Simulation summary

| crystal | space group | case | method | computed band gap [eV] |
|---|---|---|---|---|
| monoclinic Hg3 I3 P1 | Pm, no. 6 | at the lattice parameters of Hg<sub>3</sub>AsI<sub>3</sub> | GGA-PBEsol | 0.5 |
| orthorhombic Fe5 Pd1 Pt2 | Imm2, no. 44 | at the lattice parameters of Mn<sub>2</sub>Fe<sub>5</sub>Pd | HSE06 hybrid DFT | 0.0 |
| rhombohedral Ca1 Cd1 O6 Te1 Zn1 | R3, no. 146 | - | SCAN | 2.4 |
| rhombohedral Lu3 O6 Y1 | R-3, no. 148 | at the lattice parameters of Lu<sub>3</sub>ScO<sub>6</sub> | r2SCAN-L | 4.3 |